[r²SCAN+rVV10] Pca2_1 Hf0.5Zr0.5O2:(Al,Ti) with 6.25% Al and 3.12% Ti on the cation sublattice and 1.56% charge-compensating V_O on the O sublattice, zero stress, one Zr15Hf14Al2TiO63 special quasirandom structure (SQS): effective coordination number of titanium = 5.5, average first-shell bond length of Ti = 1.949 Å, effective coordination number of oxygen = 3.2, average first-shell bond length of O = 2.105 Å
[r²SCAN+rVV10] rocksalt-structured Al0.67Sc0.33N with 2.08% of its cation sites taken by Zn and 2.08% by Ti, zero stress, one Al30Sc16TiZnN48 special quasirandom structure (SQS): effective coordination number of titanium = 5.9, average first-shell bond length of Ti = 2.069 Å, effective coordination number of nitrogen = 5.8, average first-shell bond length of N = 2.099 Å
[r²SCAN+rVV10] perovskite superlattice with BaTiO3 and BaSnO3 layered parallel to the (110) plane, 2 and 2 cation planes in turn, stress-free, space group Pma2 (remark: not checked against measurements): Ti effective coordination number = 5.2, maximum atomic displacement of Ti relative to its ideal position = 0.17 Å, average bond length d_av of Sn = 2.059 Å, smallest nearest-neighbor distance around Sn = 2.051 Å, Sn effective coordination number = 6, maximum atomic displacement of Sn relative to its ideal position = 0.05 Å